According to HSE06 hybrid DFT, ordered FrZn<sub>0.5</sub>Cd<sub>0.5</sub>Sb (Amm2) has a theoretical energy band gap of 0.36 eV.

At the N12 level, the (010) surface of ScPb2BiO6 (P21/c) (8.8 Å film) (remark: doubtful: it includes the strain energy of another functional's geometry) shows a surface energy per unit area of 0.79 J/m^2.

At the HSE06 hybrid DFT level, a (110)-oriented surface of Hf-Au-Zn compound HfAu<sub>2</sub>Zn (Fm-3m) (4.6 Å film) shows a work function φ of 4.33 eV.

At the r2SCAN meta-GGA level, a (11-20)-oriented surface of molybdenum nitride (MoN<sub>2</sub>) (P-6m2) (8.7 Å film) shows a theoretical energy band gap of 0.00 eV.

According to PET-OMat-S (machine-learned potential), a neutral aluminum-site vacancy (VAl) (site 1 of 2) in ordered Ga<sub>0.25</sub>Al<sub>0.75</sub>N (P-4m2) (32-atom cell, from the pure elements) has a formation enthalpy of 8.79 eV.

According to HSE06 hybrid DFT, Ga substituting for Mg (site 3 of 3) in Mg5Zn3O8 (P2/m) (1 in 10) has a theoretical largest eigenvalue gap in the neighborhood of the Fermi level of 3.811 eV and a theoretical ε(lowest unoccupied) − ε(highest occupied) of 0.000 eV.

At the DFT-LDA level, a neutral tellurium-on-lead antisite (TePb) (site 7 of 7) in Pb<sub>7</sub>S<sub>5</sub>SeTe (Imm2) (28-atom cell, from the pure elements) (remark: doubtful: it includes the strain energy of another functional's geometry) shows a formation enthalpy of 1.93 eV.

At the optB86b-vdW level, the (010) surface of ScZr4In (Cmmm) (21.2 Å film) shows a work function φ of 4.12 eV.

At the r2SCAN meta-GGA level, ordered Mg<sub>1.5</sub>Zn<sub>0.5</sub>GaPN<sub>4</sub> (P1) shows a bulk modulus B of 177 GPa.

According to SG4, barium magnesium platinum germanide (BaMgPtGe<sub>2</sub>) (I-4m2) has a N(E) within ~0.2 eV of E<sub>F</sub> of 0.426 states/eV per atom.

According to r2SCAN+D3(BJ), a neutral zirconium-site vacancy (VZr) (site 2 of 2) in ordered Hf<sub>0.6</sub>Zr<sub>0.4</sub>S<sub>1.8</sub>Se<sub>0.2</sub> (P3m1) (45-atom cell) has an average displacement of first-nearest-neighbor atoms away from the defect site of -0.239 Å and a maximum host-atom displacement of 1.025 Å.

According to DFT (PBEsol), strontium platinum nickel oxide (Sr<sub>2</sub>PtNiO<sub>6</sub>) (R-3) has a N(E) within ~0.4 eV of E<sub>F</sub> of 0.657 states/eV per atom.